orthorhombic Ga4InAs5 in Imm2, orthorhombic by r²SCAN (remark: without LO-TO splitting) => ω_max(Γ) 265 1/cm
orthorhombic Au2KPSe4 in I222, orthorhombic, at a pressure of 1.5 GPa by r²SCAN (remark: without LO-TO splitting) => ω_max(Γ) 421 1/cm
ZnPt2Si2 in C2/m by rev-vdW-DF2 (remark: without LO-TO splitting) => ω_max(Γ) 445 1/cm
tetragonal RuTiZr in I4mm, tetragonal by GGA-PBEsol (remark: without LO-TO splitting) => ω_max(Γ) 295 1/cm